Simulation summary

| Formula | Symmetry | Theory | Formation energy from the elements [eV per atom] | observed |
|---|---|---|---|---|
| calcium titanium oxide CaTiO3 | Pca2_1, #29 | r2SCAN | -3.45 | CaTiO3 (perovskite, Pnma): formation enthalpy -397 kcal/mol, or -3.44 eV/atom (298 K) |
| Cs2HgCdBr6 | Fm-3m | r2SCAN | -1.32 | - |